Simulation summary

## CdZn3Se3Te in Pmm2, S substituting for Se (site 2 of 3), 1 in 12
HSE06@PBE results
calculated max. energy gap near E_F: 1.539 eV
calculated energy gap between occupied and unoccupied states: 1.539 eV

## L11 PdPt(11-20), film thickness 9.8 Å
LDA results
remark: doubtful: it includes the strain energy of another functional's geometry
γ_surf: 2.57 J m⁻²